{"compound": "amorphous indium zinc oxide with an atomic In:Zn ratio of 1:1", "system": "O atom (neighbours Zn at 1.92 Å (which has 4 O), Zn at 2.01 Å (4 O), In at 2.22 Å (5 O), In at 2.27 Å (6 O)), non-defective cell, melt-quench realization 7, spectrum broadened by 1 eV, photon energies calibrated using the experimental ZnO peak", "method": "r2SCAN with half a core hole", "remark": "such values missed their lab check; a learned potential made the glass", "O K-edge absorption onset at a cross section of 0.25 Mb [eV]": 531.26, "O K-edge absorption centroid position in the 528–548 eV window [eV]": 538.52, "position of the 1st of 3 absorption peaks at the O K edge [eV]": 534.3, "hν at the 2nd of 3 O K-edge absorption maxima [eV]": 537.1, "E_peak (O K-edge absorption, peak 3 of 3) [eV]": 541.0}
{"compound": "a-InGaZnO (In:Ga:Zn = 3:1:2)", "system": "O atom (neighbours Zn at 1.92 Å (which has 4 O), In at 2.03 Å (5 O), In at 2.11 Å (6 O)), non-defective cell, melt-quench realization 6, spectrum broadened by 1 eV, photon energies calibrated using the experimental ZnO peak", "method": "r2SCAN with a full core hole", "remark": "such values missed their lab check; a learned potential made the glass", "O K-edge absorption onset at a cross section of 0.25 Mb [eV]": 531.46, "O K-edge absorption centroid position in the 528–548 eV window [eV]": 538.17, "position of the 1st of 3 absorption peaks at the O K edge [eV]": 533.6, "hν at the 2nd of 3 O K-edge absorption maxima [eV]": 536.2, "E_peak (O K-edge absorption, peak 3 of 3) [eV]": 546.5}
{"compound": "reduced-density amorphous InGaZnO₄ (ρ = 4.75 g cm⁻³)", "system": "O atom (neighbours Ga at 1.85 Å (which has 4 O), In at 2.11 Å (5 O), In at 2.12 Å (6 O)), non-defective cell, melt-quench realization 8, spectrum broadened by 1 eV, photon energies calibrated using the experimental ZnO peak", "method": "LAK with a full core hole on r2SCAN geometries", "remark": "such values missed their lab check; a learned potential made the glass", "O K-edge absorption onset at a cross section of 0.25 Mb [eV]": 531.70, "O K-edge absorption centroid position in the 528–548 eV window [eV]": 538.47, "position of the 1st of 3 absorption peaks at the O K edge [eV]": 533.6, "hν at the 2nd of 3 O K-edge absorption maxima [eV]": 535.9, "E_peak (O K-edge absorption, peak 3 of 3) [eV]": 542.0}
{"compound": "a-InGaZnO (In:Ga:Zn = 3:2:1)", "system": "O atom (of a hydroxyl; neighbours Ga at 2.04 Å (which has 5 O), In at 2.22 Å (6 O), In at 2.41 Å (6 O); H at 0.972 Å; 0.97 Å from the defect) at interstitial H (charge +1; as a hydroxyl; nearest metals Ga at 2.5 Å, In at 2.6 Å, In at 2.8 Å, In at 3.1 Å and In at 3.3 Å), 1 eV line broadening, absolute energy scale set by the measured peak of ZnO", "method": "r2SCAN with a full core hole", "remark": "such values missed their lab check; a learned potential made the glass", "O K-edge absorption onset at a cross section of 0.25 Mb [eV]": 533.58, "O K-edge absorption centroid position in the 528–548 eV window [eV]": 539.26, "position of the 1st of 3 absorption peaks at the O K edge [eV]": 535.5, "hν at the 2nd of 3 O K-edge absorption maxima [eV]": 539.4, "E_peak (O K-edge absorption, peak 3 of 3) [eV]": 541.6}
{"compound": "amorphous indium gallium oxide with an atomic In:Ga ratio of 1:1", "system": "O atom (neighbours Ga at 1.94 Å (which has 5 O), Ga at 2.09 Å (6 O), In at 2.22 Å (5 O), In at 2.24 Å (6 O)), non-defective cell, melt-quench realization 5, spectrum broadened by 1 eV, photon energies calibrated using the experimental ZnO peak", "method": "r2SCAN with a full core hole", "remark": "such values missed their lab check; a learned potential made the glass", "O K-edge absorption onset at a cross section of 0.25 Mb [eV]": 532.24, "O K-edge absorption centroid position in the 528–548 eV window [eV]": 538.45, "position of the 1st of 2 absorption peaks at the O K edge [eV]": 535.8, "hν at the 2nd of 2 O K-edge absorption maxima [eV]": 544.5}
{"compound": "amorphous gallium zinc oxide with an atomic Ga:Zn ratio of 5:1", "system": "O atom (neighbours Ga at 1.83 Å (which has 4 O), Ga at 1.91 Å (5 O), Zn at 2.03 Å (5 O)), non-defective cell, melt-quench realization 6, spectrum broadened by 1 eV, photon energies calibrated using the experimental ZnO peak", "method": "r2SCAN with a full core hole", "remark": "such values missed their lab check; a learned potential made the glass", "O K-edge absorption onset at a cross section of 0.25 Mb [eV]": 532.10, "O K-edge absorption centroid position in the 528–548 eV window [eV]": 538.66, "position of the 1st of 4 absorption peaks at the O K edge [eV]": 533.7, "hν at the 2nd of 4 O K-edge absorption maxima [eV]": 537.5, "E_peak (O K-edge absorption, peak 3 of 4) [eV]": 541.2, "O K-edge NEXAFS peak position (4th of 4) [eV]": 545.0}
{"compound": "amorphous In-Ga-Zn oxide (In:Ga:Zn = 2:1:1)", "system": "O atom (neighbours Ga at 1.83 Å (which has 4 O), In at 2.13 Å (5 O), In at 2.16 Å (5 O)), defect-free, quenched sample 7, 1 eV broadening, energy scale calibrated to ZnO's measured peak", "method": "r2SCAN with a full core hole", "remark": "such values missed their lab check; a learned potential made the glass", "O K-edge absorption onset at a cross section of 0.25 Mb [eV]": 531.90, "O K-edge absorption centroid position in the 528–548 eV window [eV]": 538.46, "position of the 1st of 4 absorption peaks at the O K edge [eV]": 533.7, "hν at the 2nd of 4 O K-edge absorption maxima [eV]": 536.0, "E_peak (O K-edge absorption, peak 3 of 4) [eV]": 537.9, "O K-edge NEXAFS peak position (4th of 4) [eV]": 545.5}
{"compound": "amorphous In-Ga-Zn oxide (In:Ga:Zn = 2:1:3)", "system": "O atom (neighbours Ga at 1.84 Å (which has 4 O), In at 2.01 Å (4 O), In at 2.31 Å (6 O)), defect-free, quenched sample 6, 1 eV broadening, energy scale calibrated to ZnO's measured peak", "method": "r2SCAN with a full core hole", "remark": "such values missed their lab check; a learned potential made the glass", "O K-edge absorption onset at a cross section of 0.25 Mb [eV]": 531.12, "O K-edge absorption centroid position in the 528–548 eV window [eV]": 538.62, "position of the 1st of 2 absorption peaks at the O K edge [eV]": 534.2, "hν at the 2nd of 2 O K-edge absorption maxima [eV]": 545.9}
{"compound": "a-InGaZnO (In:Ga:Zn = 2:3:1)", "system": "O atom (of a hydroxyl; neighbours Ga at 2.10 Å (which has 6 O), In at 2.29 Å (6 O), Zn at 2.32 Å (5 O); H at 0.989 Å; 0.99 Å from the defect) at interstitial H (charge +1; as a hydroxyl; nearest metals Ga at 2.5 Å, Zn at 2.6 Å, Zn at 2.8 Å, In at 2.9 Å and In at 2.9 Å), 1 eV line broadening, absolute energy scale set by the measured peak of ZnO", "method": "r2SCAN with a full core hole", "remark": "such values missed their lab check; a learned potential made the glass", "O K-edge absorption onset at a cross section of 0.25 Mb [eV]": 533.36, "O K-edge absorption centroid position in the 528–548 eV window [eV]": 539.17, "position of the 1st of 2 absorption peaks at the O K edge [eV]": 536.2, "hν at the 2nd of 2 O K-edge absorption maxima [eV]": 539.6}
{"compound": "amorphous gallium zinc oxide with an atomic Ga:Zn ratio of 2:1", "system": "O atom (neighbours Ga at 1.89 Å (which has 4 O), Ga at 1.91 Å (4 O), Ga at 1.92 Å (4 O), Zn at 2.41 Å (4 O)), non-defective cell, melt-quench realization 7, spectrum broadened by 1 eV, photon energies calibrated using the experimental ZnO peak", "method": "r2SCAN with a full core hole", "remark": "such values missed their lab check; a learned potential made the glass", "O K-edge absorption onset at a cross section of 0.25 Mb [eV]": 533.50, "O K-edge absorption centroid position in the 528–548 eV window [eV]": 538.55, "position of the 1st of 2 absorption peaks at the O K edge [eV]": 535.7, "hν at the 2nd of 2 O K-edge absorption maxima [eV]": 538.1}
{"compound": "a-InGaZnO (In:Ga:Zn = 1:4:1)", "system": "O atom (of a hydroxyl; neighbours Zn at 1.91 Å (which has 4 O), In at 2.18 Å (6 O); H at 0.973 Å; 0.97 Å from the defect) at interstitial H (charge +1; as a hydroxyl; nearest metals Zn at 2.4 Å, Ga at 2.6 Å, In at 2.7 Å, Ga at 2.9 Å and Ga at 3.3 Å), 1 eV line broadening, absolute energy scale set by the measured peak of ZnO", "method": "LAK with a full core hole on r2SCAN geometries", "remark": "such values missed their lab check; a learned potential made the glass", "O K-edge absorption onset at a cross section of 0.25 Mb [eV]": 533.58, "O K-edge absorption centroid position in the 528–548 eV window [eV]": 539.10, "position of the 1st of 2 absorption peaks at the O K edge [eV]": 535.7, "hν at the 2nd of 2 O K-edge absorption maxima [eV]": 539.1}
{"compound": "amorphous In-Zn oxide (In:Zn = 2:1)", "system": "O atom (neighbours Zn at 2.17 Å (which has 5 O), In at 2.27 Å (5 O), In at 2.28 Å (5 O), In at 2.30 Å (5 O), In at 2.31 Å (6 O); 2.33 Å from the defect) at an O vacancy (charge 0; the missing O was bonded to 3 In; nearest metals In at 1.7 Å, In at 2.3 Å, In at 2.5 Å, In at 3.0 Å and In at 3.2 Å), 1 eV broadening, energy scale calibrated to ZnO's measured peak", "method": "r2SCAN with a full core hole", "remark": "such values missed their lab check; a learned potential made the glass; the structure isn't a minimum in HSE06", "O K-edge absorption onset at a cross section of 0.25 Mb [eV]": 531.41, "O K-edge absorption centroid position in the 528–548 eV window [eV]": 537.96, "position of the 1st of 2 absorption peaks at the O K edge [eV]": 533.5, "hν at the 2nd of 2 O K-edge absorption maxima [eV]": 541.7}
{"compound": "amorphous indium gallium oxide with an atomic In:Ga ratio of 3:1", "system": "O atom (neighbours Ga at 2.02 Å (which has 5 O), In at 2.19 Å (5 O), In at 2.30 Å (6 O), In at 2.37 Å (6 O)), non-defective cell, melt-quench realization 6, spectrum broadened by 1 eV, photon energies calibrated using the experimental ZnO peak", "method": "r2SCAN with a full core hole", "remark": "such values missed their lab check; a learned potential made the glass", "O K-edge absorption onset at a cross section of 0.25 Mb [eV]": 531.51, "O K-edge absorption centroid position in the 528–548 eV window [eV]": 538.34, "position of the 1st of 4 absorption peaks at the O K edge [eV]": 533.1, "hν at the 2nd of 4 O K-edge absorption maxima [eV]": 536.9, "E_peak (O K-edge absorption, peak 3 of 4) [eV]": 541.7, "O K-edge NEXAFS peak position (4th of 4) [eV]": 545.5}
{"compound": "amorphous indium zinc oxide with an atomic In:Zn ratio of 5:1", "system": "O atom (neighbours In at 2.18 Å (which has 6 O), In at 2.23 Å (5 O), In at 2.28 Å (6 O), In at 2.29 Å (6 O)), non-defective cell, melt-quench realization 5, spectrum broadened by 1 eV, photon energies calibrated using the experimental ZnO peak", "method": "r2SCAN with a full core hole", "remark": "such values missed their lab check; a learned potential made the glass", "O K-edge absorption onset at a cross section of 0.25 Mb [eV]": 531.39, "O K-edge absorption centroid position in the 528–548 eV window [eV]": 537.98, "position of the 1st of 3 absorption peaks at the O K edge [eV]": 533.7, "hν at the 2nd of 3 O K-edge absorption maxima [eV]": 537.3, "E_peak (O K-edge absorption, peak 3 of 3) [eV]": 544.7}
{"compound": "amorphous gallium zinc oxide with an atomic Ga:Zn ratio of 1:1", "system": "O atom (neighbours Ga at 1.82 Å (which has 4 O), Zn at 1.89 Å (3 O), Ga at 1.91 Å (4 O); 2.81 Å from the defect) at an O vacancy (charge 0; the missing O was bonded to 2 Ga and 1 Zn; nearest metals Zn at 1.4 Å, Ga at 1.7 Å, Ga at 3.0 Å, Ga at 3.1 Å and Ga at 3.4 Å), 1 eV line broadening, absolute energy scale set by the measured peak of ZnO", "method": "LAK with a full core hole on r2SCAN geometries", "remark": "such values missed their lab check; a learned potential made the glass", "O K-edge absorption onset at a cross section of 0.25 Mb [eV]": 532.46, "O K-edge absorption centroid position in the 528–548 eV window [eV]": 538.78, "position of the 1st of 4 absorption peaks at the O K edge [eV]": 534.0, "hν at the 2nd of 4 O K-edge absorption maxima [eV]": 535.5, "E_peak (O K-edge absorption, peak 3 of 4) [eV]": 538.3, "O K-edge NEXAFS peak position (4th of 4) [eV]": 545.9}
{"compound": "amorphous In-Ga-Zn oxide (In:Ga:Zn = 2:1:2)", "system": "O atom (neighbours Ga at 1.81 Å (which has 4 O), Zn at 2.00 Å (4 O), In at 2.11 Å (5 O)), defect-free, quenched sample 6, 1 eV broadening, energy scale calibrated to ZnO's measured peak", "method": "r2SCAN with half a core hole", "remark": "such values missed their lab check; a learned potential made the glass", "O K-edge absorption onset at a cross section of 0.25 Mb [eV]": 532.30, "O K-edge absorption centroid position in the 528–548 eV window [eV]": 538.64, "position of the 1st of 3 absorption peaks at the O K edge [eV]": 534.6, "hν at the 2nd of 3 O K-edge absorption maxima [eV]": 536.9, "E_peak (O K-edge absorption, peak 3 of 3) [eV]": 544.5}
{"compound": "amorphous indium gallium oxide with an atomic In:Ga ratio of 1:5", "system": "O atom (neighbours Ga at 1.85 Å (which has 4 O), Ga at 1.96 Å (5 O), In at 2.13 Å (5 O)), non-defective cell, melt-quench realization 2, spectrum broadened by 1 eV, photon energies calibrated using the experimental ZnO peak", "method": "r2SCAN with a full core hole", "remark": "such values missed their lab check; a learned potential made the glass", "O K-edge absorption onset at a cross section of 0.25 Mb [eV]": 532.11, "O K-edge absorption centroid position in the 528–548 eV window [eV]": 538.86, "position of the 1st of 3 absorption peaks at the O K edge [eV]": 533.4, "hν at the 2nd of 3 O K-edge absorption maxima [eV]": 536.3, "E_peak (O K-edge absorption, peak 3 of 3) [eV]": 540.9}
{"compound": "a-InGaZnO (In:Ga:Zn = 1:2:1)", "system": "O atom (neighbours Ga at 1.87 Å (which has 4 O), Zn at 2.08 Å (4 O), In at 2.18 Å (6 O), In at 2.40 Å (6 O); 2.6 Å from the defect) at an O vacancy (charge +2; the missing O was bonded to 1 In and 2 Ga; nearest metals In at 2.4 Å, Ga at 2.4 Å, Zn at 2.7 Å, Zn at 2.8 Å and Zn at 3.0 Å), 1 eV line broadening, absolute energy scale set by the measured peak of ZnO", "method": "LAK with a full core hole on r2SCAN geometries", "remark": "such values missed their lab check; a learned potential made the glass", "O K-edge absorption onset at a cross section of 0.25 Mb [eV]": 532.08, "O K-edge absorption centroid position in the 528–548 eV window [eV]": 538.14, "position of the 1st of 2 absorption peaks at the O K edge [eV]": 534.3, "hν at the 2nd of 2 O K-edge absorption maxima [eV]": 537.8}
{"compound": "amorphous In-Ga-Zn oxide (In:Ga:Zn = 1:1:2)", "system": "random O atom, defect-free", "method": "LAK with a full core hole on r2SCAN geometries", "remark": "such values missed their lab check; a learned potential made the glass", "mean E_onset at the O K edge (3 sites bonded to 1 Ga + 3 Zn, threshold 0.25 Mb, broadening 1 eV, calibrated to expt. ZnO peak) [eV]": 532.38, "photon energy at which the O K-edge absorption cross-section rises to 0.25 Mb (mean of the 5 sites where the absorber is bonded to 2 In, 1 Ga and 1 Zn, 1 eV broadening, calibrated on the experimental ZnO peak) [eV]": 532.19, "mean E_onset at the O K edge (6 sites bonded to 2 In + 2 Zn, threshold 0.25 Mb, broadening 1 eV, calibrated to expt. ZnO peak) [eV]": 531.62, "mean E_onset at the O K edge (3 sites bonded to 3 In + 1 Zn, threshold 0.25 Mb, broadening 1 eV, calibrated to expt. ZnO peak) [eV]": 531.43, "photon energy at which the O K-edge absorption cross-section rises to 0.25 Mb (mean of the 7 sites where the absorber is bonded to 1 In, 1 Ga and 1 Zn, 1 eV broadening, calibrated on the experimental ZnO peak) [eV]": 531.89, "photon energy at which the O K-edge absorption cross-section rises to 0.25 Mb (mean of the 6 sites where the absorber is bonded to 1 In, 1 Ga and 2 Zn, 1 eV broadening, calibrated on the experimental ZnO peak) [eV]": 532.17}
{"compound": "a-InGaZnO (In:Ga:Zn = 2:2:1)", "system": "O atom (of a hydroxyl; neighbours In at 2.09 Å (which has 5 O), In at 2.28 Å (6 O); H at 0.977 Å; 0.98 Å from the defect) at interstitial H (charge +1; as a hydroxyl; nearest metals In at 2.4 Å, In at 2.6 Å, Ga at 2.7 Å, In at 3.1 Å and In at 3.3 Å), 1 eV line broadening, absolute energy scale set by the measured peak of ZnO", "method": "r2SCAN with half a core hole", "remark": "such values missed their lab check; a learned potential made the glass; includes a lasting rearrangement of the glass", "O K-edge absorption onset at a cross section of 0.25 Mb [eV]": 532.42, "O K-edge absorption centroid position in the 528–548 eV window [eV]": 539.94, "position of the 1st of 3 absorption peaks at the O K edge [eV]": 538.4, "hν at the 2nd of 3 O K-edge absorption maxima [eV]": 540.6, "E_peak (O K-edge absorption, peak 3 of 3) [eV]": 546.7}
{"compound": "a-InGaZnO (In:Ga:Zn = 5:1:3)", "system": "O atom (neighbours Ga at 1.87 Å (which has 4 O), Zn at 1.96 Å (4 O), Zn at 2.04 Å (5 O), Zn at 2.08 Å (4 O)), non-defective cell, melt-quench realization 5, spectrum broadened by 1 eV, photon energies calibrated using the experimental ZnO peak", "method": "r2SCAN with a full core hole", "remark": "such values missed their lab check; a learned potential made the glass", "O K-edge absorption onset at a cross section of 0.25 Mb [eV]": 532.70, "O K-edge absorption centroid position in the 528–548 eV window [eV]": 538.67, "position of the 1st of 2 absorption peaks at the O K edge [eV]": 535.1, "hν at the 2nd of 2 O K-edge absorption maxima [eV]": 545.2}
{"compound": "amorphous indium zinc oxide with an atomic In:Zn ratio of 1:3", "system": "random O atom, defects: none", "method": "r2SCAN with a full core hole", "remark": "such values missed their lab check; a learned potential made the glass", "mean E_onset at the O K edge (22 sites bonded to 1 In + 3 Zn, threshold 0.25 Mb, broadening 1 eV, calibrated to expt. ZnO peak) [eV]": 531.92, "9-site average of the K-shell photoabsorption threshold Eth of O in 4-fold Zn coordination (0.25 Mb crossing, 1 eV smearing, calibrated to the experimental ZnO peak position) [eV]": 532.20, "center of gravity of the O K-edge absorption from 528 to 548 eV (mean of 56 sites, 1 eV broadening, energy scale calibrated to the measured ZnO peak) [eV]": 538.48, "lowest O K-edge XAS centroid among 56 sites (528–548 eV window, 1 eV broadening, aligned to the experimental peak of ZnO) [eV]": 537.93, "O K-edge XANES centroid energy (max. of 56 sites, range 528–548 eV, broadening 1 eV, calibrated to the expt. ZnO peak) [eV]": 539.09, "1σ width of the distribution of O K-edge spectral centroids over 56 absorbing sites [eV]": 0.23}
{"compound": "a-InGaZnO (In:Ga:Zn = 1:3:2)", "system": "O atom (neighbours Zn at 1.91 Å (which has 4 O), Zn at 1.94 Å (4 O), Zn at 1.97 Å (4 O), Zn at 2.01 Å (5 O)), non-defective cell, melt-quench realization 5, spectrum broadened by 1 eV, photon energies calibrated using the experimental ZnO peak", "method": "r2SCAN with half a core hole", "remark": "such values missed their lab check; a learned potential made the glass", "O K-edge absorption onset at a cross section of 0.25 Mb [eV]": 532.04, "O K-edge absorption centroid position in the 528–548 eV window [eV]": 539.35, "position of the 1st of 4 absorption peaks at the O K edge [eV]": 534.9, "hν at the 2nd of 4 O K-edge absorption maxima [eV]": 536.9, "E_peak (O K-edge absorption, peak 3 of 4) [eV]": 540.1, "O K-edge NEXAFS peak position (4th of 4) [eV]": 542.0}
{"compound": "amorphous gallium zinc oxide with an atomic Ga:Zn ratio of 1:5", "system": "O atom (of a hydroxyl; neighbours Zn at 2.01 Å (which has 4 O), Zn at 2.03 Å (4 O), Zn at 2.07 Å (4 O); H at 0.968 Å; 0.97 Å from the defect) at interstitial H (charge +1; as a hydroxyl; nearest metals Zn at 2.3 Å, Zn at 2.5 Å, Zn at 2.5 Å, Zn at 2.6 Å and Zn at 2.7 Å), 1 eV line broadening, absolute energy scale set by the measured peak of ZnO", "method": "LAK with a full core hole on r2SCAN geometries", "remark": "such values missed their lab check; a learned potential made the glass", "O K-edge absorption onset at a cross section of 0.25 Mb [eV]": 533.71, "O K-edge absorption centroid position in the 528–548 eV window [eV]": 539.43, "position of the 1st of 2 absorption peaks at the O K edge [eV]": 536.2, "hν at the 2nd of 2 O K-edge absorption maxima [eV]": 537.7}
{"compound": "amorphous indium gallium oxide with an atomic In:Ga ratio of 1:2", "system": "O atom (neighbours Ga at 1.85 Å (which has 4 O), Ga at 1.90 Å (3 O), Ga at 1.93 Å (4 O); 2.2 Å from the defect) at an O vacancy (charge 0; the missing O was bonded to 4 Ga; nearest metals Ga at 1.8 Å, Ga at 2.1 Å, Ga at 2.3 Å, Ga at 2.3 Å and Ga at 3.2 Å), 1 eV line broadening, absolute energy scale set by the measured peak of ZnO", "method": "r2SCAN with a full core hole", "remark": "such values missed their lab check; a learned potential made the glass", "O K-edge absorption onset at a cross section of 0.25 Mb [eV]": 532.72, "O K-edge absorption centroid position in the 528–548 eV window [eV]": 538.69, "position of the 1st of 2 absorption peaks at the O K edge [eV]": 534.7, "hν at the 2nd of 2 O K-edge absorption maxima [eV]": 541.8}
{"compound": "amorphous indium zinc oxide with an atomic In:Zn ratio of 1:5", "system": "O atom (neighbours Zn at 1.86 Å (which has 3 O), Zn at 1.95 Å (4 O), Zn at 2.14 Å (4 O), In at 2.17 Å (5 O); 2.46 Å from the defect) at an O vacancy (charge +2; the missing O was bonded to 1 In and 3 Zn; nearest metals Zn at 2.0 Å, Zn at 2.2 Å, Zn at 2.5 Å, In at 2.6 Å and In at 3.3 Å), 1 eV line broadening, absolute energy scale set by the measured peak of ZnO", "method": "r2SCAN with a full core hole", "remark": "such values missed their lab check; a learned potential made the glass", "O K-edge absorption onset at a cross section of 0.25 Mb [eV]": 531.73, "O K-edge absorption centroid position in the 528–548 eV window [eV]": 538.54, "position of the 1st of 3 absorption peaks at the O K edge [eV]": 533.2, "hν at the 2nd of 3 O K-edge absorption maxima [eV]": 535.3, "E_peak (O K-edge absorption, peak 3 of 3) [eV]": 538.1}
{"compound": "amorphous gallium zinc oxide with an atomic Ga:Zn ratio of 1:2", "system": "O atom (of those within 4 Å) whose 1s level changes most at an O vacancy (charge 0)", "method": "r2SCAN with half a core hole", "remark": "such values missed their lab check; a learned potential made the glass; some sites include a lasting rearrangement of the glass", "mean E_onset at the O K edge (5 sites bonded to 1 Ga + 3 Zn, threshold 0.25 Mb, broadening 1 eV, calibrated to expt. ZnO peak) [eV]": 531.53, "8-site average of the K-shell photoabsorption threshold Eth of O in 4-fold Zn coordination (0.25 Mb crossing, 1 eV smearing, calibrated to the experimental ZnO peak position) [eV]": 531.66, "center of gravity of the O K-edge absorption from 528 to 548 eV (mean of 28 sites, 1 eV broadening, energy scale calibrated to the measured ZnO peak) [eV]": 538.93, "lowest O K-edge XAS centroid among 28 sites (528–548 eV window, 1 eV broadening, aligned to the experimental peak of ZnO) [eV]": 538.36, "O K-edge XANES centroid energy (max. of 28 sites, range 528–548 eV, broadening 1 eV, calibrated to the expt. ZnO peak) [eV]": 539.41, "1σ width of the distribution of O K-edge spectral centroids over 28 absorbing sites [eV]": 0.21}
{"compound": "a-InGaZnO (In:Ga:Zn = 1:1:4)", "system": "random O atom, defects: none", "method": "r2SCAN with a full core hole", "remark": "such values missed their lab check; a learned potential made the glass", "arithmetic mean of the oxygen K-edge onsets of 48 sites (defined at 0.25 Mb, 1 eV spectral broadening, energy axis calibrated with the measured ZnO peak) [eV]": 532.11, "lower end of the range of oxygen K-edge onsets across 48 sites (defined at 0.25 Mb, 1 eV spectral broadening, energy axis calibrated with the measured ZnO peak) [eV]": 531.26, "48-site maximum of the O K-shell photoabsorption threshold Eth (0.25 Mb crossing, 1 eV smearing, calibrated to the experimental ZnO peak position) [eV]": 532.98, "1σ scatter of the O K-edge XAS onset over 48 sites [eV]": 0.40, "mean E_onset at the O K edge (3 sites bonded to 2 Ga + 1 Zn, threshold 0.25 Mb, broadening 1 eV, calibrated to expt. ZnO peak) [eV]": 532.75, "mean E_onset at the O K edge (11 sites bonded to 1 Ga + 2 Zn, threshold 0.25 Mb, broadening 1 eV, calibrated to expt. ZnO peak) [eV]": 532.16}
{"compound": "a-InGaZnO (In:Ga:Zn = 1:3:6)", "system": "O atom (neighbours Zn at 1.92 Å (which has 4 O), Zn at 2.03 Å (5 O), Zn at 2.08 Å (4 O), In at 2.24 Å (6 O)), non-defective cell, melt-quench realization 5, spectrum broadened by 1 eV, photon energies calibrated using the experimental ZnO peak", "method": "r2SCAN with a full core hole", "remark": "such values missed their lab check; a learned potential made the glass", "O K-edge absorption onset at a cross section of 0.25 Mb [eV]": 531.85, "O K-edge absorption centroid position in the 528–548 eV window [eV]": 538.32, "position of the 1st of 2 absorption peaks at the O K edge [eV]": 534.0, "hν at the 2nd of 2 O K-edge absorption maxima [eV]": 537.9}
{"compound": "a-InGaZnO (In:Ga:Zn = 10:1:1)", "system": "O atom (neighbours In at 2.13 Å (which has 4 O), In at 2.21 Å (5 O), In at 2.38 Å (6 O), In at 2.40 Å (5 O); 2.5 Å from the defect) at an O vacancy (charge +2; the missing O was bonded to 4 In; nearest metals In at 2.3 Å, In at 2.5 Å, In at 2.5 Å, In at 3.1 Å and In at 3.6 Å), 1 eV line broadening, absolute energy scale set by the measured peak of ZnO", "method": "r2SCAN with a full core hole", "remark": "such values missed their lab check; a learned potential made the glass", "O K-edge absorption onset at a cross section of 0.25 Mb [eV]": 531.05, "O K-edge absorption centroid position in the 528–548 eV window [eV]": 537.67, "position of the 1st of 3 absorption peaks at the O K edge [eV]": 532.2, "hν at the 2nd of 3 O K-edge absorption maxima [eV]": 535.1, "E_peak (O K-edge absorption, peak 3 of 3) [eV]": 538.4}
{"compound": "a-InGaZnO (In:Ga:Zn = 4:2:3)", "system": "O atom (neighbours In at 2.06 Å (which has 5 O), In at 2.17 Å (6 O), Zn at 2.17 Å (5 O), In at 2.18 Å (6 O)), non-defective cell, melt-quench realization 6, spectrum broadened by 1 eV, photon energies calibrated using the experimental ZnO peak", "method": "r2SCAN with a full core hole", "remark": "such values missed their lab check; a learned potential made the glass", "O K-edge absorption onset at a cross section of 0.25 Mb [eV]": 531.57, "O K-edge absorption centroid position in the 528–548 eV window [eV]": 538.48, "position of the 1st of 3 absorption peaks at the O K edge [eV]": 533.8, "hν at the 2nd of 3 O K-edge absorption maxima [eV]": 538.3, "E_peak (O K-edge absorption, peak 3 of 3) [eV]": 540.0}